First-principles data

rev-vdW-DF2 predicts that MoO(N(CH3)2)* → MoO* + N(CH3)2* on the Mo(321) surface (remark: this method missed its lab check) has an activation energy from the adsorbed reactant of 0.65 eV.

rev-vdW-DF2 gives the reaction Cu(dmap)2* → Cu(dmap)* + dmap* on Al-terminated θ-CuAl2(001) precovered with 1.1 dmap per nm² (1.83 nm² cell, dmap: 1-dimethylamino-2-propoxide) (remark: this method missed its lab check on clean surfaces' barriers; the surface itself rearranges) an activation energy from the adsorbed reactant of 0.20 eV and an energy of the activated complex relative to the reactant in the gas phase of -4.09 eV.

rev-vdW-DF2 predicts that the reaction Si(CH3)(N(C(CH3)(NCH(CH3)2))(CH(CH3)2))* → SiN(C(CH3)(NCH(CH3)2))(CH(CH3)2)* + CH3* on Cu(111) (remark: this method missed its lab check) has an activation energy from the adsorbed reactant of 1.23 eV.

r²SCAN+rVV10//rev-vdW-DF2 gives C2H5* dissociation to CH3* and CH2* on the silicon-terminated hexagonal MoSi2(10-11) surface (remark: the same calculation in rev-vdW-DF2 missed its lab check) an activation energy from the adsorbed reactant of 2.18 eV.

rev-vdW-DF2 predicts that the decomposition of the NO adsorbate to N and O adatoms on ruthenium (10-11) (remark: this method missed its lab check) has an activation energy from the adsorbed reactant of 0.14 eV.

RPBE//rev-vdW-DF2 predicts that the dissociation step *CCC → *C2 + *C on the (100) facet of CoSi terminated by both Co and Si has an activation energy from the adsorbed reactant of 1.25 eV.

RPBE//rev-vdW-DF2 predicts that bond scission in SiH3Cl* yielding SiH3* + Cl* on TiSi2(111) (Strukturbericht C54, Si-terminated, 8.8 preadsorbed Si* per nm²) (slab cell with a surface area of 1.36 nm²) (remark: the reactant is unbound in this method, so this means little) has an activation energy from the adsorbed reactant of 0.81 eV.

RPBE//rev-vdW-DF2 predicts that the reaction SiClF* → SiCl* + F* on Ru/Si-terminated CsCl-type RuSi(110) has an activation energy from the adsorbed reactant of 0.76 eV.

RPBE//rev-vdW-DF2 predicts that cyclo[CH(O)CH2CH2CHCHCH]* → cyclo[CH(O)CH2CHCHCHCH]* + H* on Rh(111) has an activation energy from the adsorbed reactant of 0.67 eV.

rev-vdW-DF2 predicts that the surface reaction H2_ads → 2 H_ads at the Si/Ti-terminated (0001) surface of Ti5Si3 (remark: this method missed its lab check; the program warned about an electronic state; the saddle is mainly another motion than the bond's breaking) has an activation energy from the adsorbed reactant of 0.10 eV and an energy of the activated complex relative to the reactant in the gas phase of -0.28 eV.

r²SCAN+rVV10//rev-vdW-DF2 gives the dissociation of IrO(hfac)* into IrO* and hfac* on Ir(211) (hfac: hexafluoroacetylacetonate) (remark: the same calculation in rev-vdW-DF2 missed its lab check; the saddle is mainly another motion than the bond's breaking) an activation energy from the adsorbed reactant of 0.59 eV.

r²SCAN+rVV10//rev-vdW-DF2 gives the reaction MoO(OH)Br2* → MoO2Br2* + H* on Mo/N-terminated β-Mo2N(001) (remark: the same calculation in rev-vdW-DF2 missed its lab check) an activation energy from the adsorbed reactant of 0.94 eV.

r²SCAN+rVV10//rev-vdW-DF2 gives *CH3CH(CH3)NCH → *CH3C(CH3)NCH + *H on the Ni/Si-terminated NiSi(111) facet (remark: the same calculation in rev-vdW-DF2 missed its lab check) an activation energy from the adsorbed reactant of 1.05 eV.

rev-vdW-DF2 predicts that the reaction PH2* → PH* + H* on Al/Ir-terminated IrAl(110) (remark: this method missed its lab check; the saddle is mainly another motion than the bond's breaking) has an activation energy from the adsorbed reactant of 0.71 eV.

optB88-vdW//rev-vdW-DF2 gives the reaction BH2N(CH3)2* → BHN(CH3)2* + H* on W(110) (remark: the same calculation in rev-vdW-DF2 missed its lab check) an activation energy from the adsorbed reactant of 0.45 eV and an energy of the activated complex relative to the reactant in the gas phase of -2.13 eV.

optB88-vdW//rev-vdW-DF2 gives *CH3F → *CH3 + *F on the Al/Rh-terminated RhAl(110) facet (remark: the same calculation in rev-vdW-DF2 missed its lab check) an activation energy from the adsorbed reactant of 0.72 eV and an energy of the activated complex relative to the reactant in the gas phase of 0.41 eV.

rev-vdW-DF2 gives the surface reaction SiHCl(a) → SiH(a) + Cl(a) on the Si termination of HfSi(210) (unit cell axes b < c < a) (remark: this method missed its lab check) an activation energy from the adsorbed reactant of 0.04 eV.

rev-vdW-DF2 gives the reaction Ni(EtCp)2* → Ni(EtCp)* + (EtCp)* on Ni-terminated δ-Ni2Si(100) (axes b < a < c) (remark: this method missed its lab check; the path may rise further; only an estimate, as no saddle converged) an activation energy from the adsorbed reactant of 0.74 eV and an energy of the activated complex relative to the reactant in the gas phase of -1.36 eV.

rev-vdW-DF2 predicts that the reaction Si3H8* → SiH3SiH2* + SiH3* on Si-terminated NiSi2(111) (remark: this method missed its lab check) has an activation energy from the adsorbed reactant of 0.84 eV and an energy of the activated complex relative to the reactant in the gas phase of 0.30 eV.

optB88-vdW//rev-vdW-DF2 predicts that the dissociation of adsorbed SiClOCH3 into adsorbed CH3O and SiCl on the Si-terminated NbSi2(10-12) surface (remark: the same calculation in rev-vdW-DF2 missed its lab check; the barrier may be too low, as DFT didn't follow the whole path) has an activation energy from the adsorbed reactant of 0.19 eV.

RPBE//rev-vdW-DF2 predicts that the surface reaction Ta(NH2)I4(ads) → Ta(HI)(NH)I3(ads) on N-terminated ε-TaN(10-11) (remark: the barrier may be far too high, as the path may not begin at the reactant's lowest pose; only an estimate, as no saddle converged; a reactant or product has no intact minimum) has an activation energy from the adsorbed reactant of 3.22 eV.